First-principles data

## gas-phase dissociation Ru(allyl)Br⁻ → Ru(allyl) + Br⁻
ωB97M-V//ωB97X-D3(BJ) results
remark: not checked against measurements
energy of dissociation at 0 K: 2.06 eV

## gas-phase dissociation SnMe3Br⁺ → SnMe2Br⁺ + CH3
ωB97M-V//ωB97X-D3(BJ) results
remark: not checked against measurements
energy of dissociation at 0 K: 0.74 eV

## gas-phase dissociation TaCl4(StBu)⁻ → TaCl3(StBu)⁻ + Cl
ωB97M-V//ωB97X-D3(BJ) results
remark: not checked against measurements
energy of dissociation at 0 K: 4.42 eV

## gas-phase dissociation Mo(NtBu)2H⁻ → Mo(NtBu)H⁻ + NtBu
ωB97M-V//ωB97X-D3(BJ) results
remark: not checked against measurements; a ground state's spin is unsure
energy of dissociation at 0 K: 5.17 eV

## gas-phase dissociation Ga(C5Me5)Me2⁻ (rearranged) → GaMe2⁻ + C5Me5
ωB97M-V//ωB97X-D3(BJ) results
remark: not checked against measurements
energy of dissociation at 0 K: 1.76 eV

## PO$_2$F⁺ → PO$_2$⁺ + F (gas phase)
ωB97M-V//ωB97X-D3(BJ) results
remark: not checked against measurements
energy of dissociation at 0 K: 3.23 eV

## the gas-phase dissociation RuClBr3⁺ → RuClBr2⁺ + Br
ωB97M-V//ωB97X-D3(BJ) results
remark: not checked against measurements; a ground state's spin is unsure
energy of dissociation at 0 K: 1.89 eV

## loss of F⁺ from gas-phase CHF$_2$Br⁺ leaving neutral CHFBr
ωB97M-V//ωB97X-D3(BJ) results
remark: not checked against measurements
energy of dissociation at 0 K: 11.61 eV